DFT results

- Sc2Fe3Cu (P63/mmc), (10-10) surface, 4.2 Å film: DFT (r2SCAN) mean distance to the nearest neighbour 2.458 Å, distance between the film's outermost nuclei 2.904 Å, shortest distance between two atoms 2.263 Å
- trigonal SnTe2 (tin ditelluride) (P-3m1): DFT (LDA) density of states within about 0.4 eV of the Fermi level 0.534 states/eV per atom
- tetragonal CsPbCl2Br (P4/mbm), (101) surface plane, thickness t = 9.4 Å: DFT (r2SCAN) ionization energy 6.12 eV
- tetragonal Zn2SnSe4 (P-42m), neutral Se-site vacancy, supercell size: 28 atoms, reference: pure elements: PET-OMAD-S (machine-learned potential) defect formation energy 1.59 eV
- tetragonal Rh2Pt (I4/mmm), (101) surface plane, thickness t = 10.5 Å: v2-sregTM work function 4.88 eV
- monoclinic YSc2WHf3N8 (C2/m): vdW-DF-C09 (remark: doubtful: it includes the strain energy of another functional's geometry) energy of formation -1.99 eV/atom
- YNiP2 (I-4m2), (100) surface, 3.8 Å film: DFT (PBEsol) surface energy 1.41 J/m2
- tetragonal Sr4YTe5 (I4/m), neutral antisite Y on the Te sublattice (next to 4 Sr and 2 Y), supercell size: 30 atoms, reference: pure elements: DFT (r2SCAN) defect formation energy 8.11 eV
- hexagonal Hf5CuPb3 (P63/mcm), Ta at the Hf position (8-fold site), with 10% tantalum: r²SCAN-L density of states within about 0.4 eV of the Fermi level 0.693 states/eV per atom
- hexagonal CrIr3 (P63/mmc), (0001) surface plane, thickness t = 8.5 Å: DFT (LDA) net moment 0.11 μB/atom
- monoclinic Y8P3S4 (C2/m), neutral Y-site vacancy (next to 2 P and 3 S), supercell size: 30 atoms, reference: pure elements: vdW-DF3-opt1 (remark: doubtful: it includes the strain energy of another functional's geometry) defect formation energy 3.06 eV
- orthorhombic Pb6SeTe5 (Pmmm), neutral Te-site vacancy (site 3 of 3), supercell size: 24 atoms, reference: pure elements: DFT (PBEsol) defect formation energy 2.08 eV